Formula, Space group, Case, Functional, Theoretical band gap Eg [eV]
tetragonal ZnAgAsO₄ (100), "I4̄, #82", d_slab = 7.5 Å, TASK, 2.5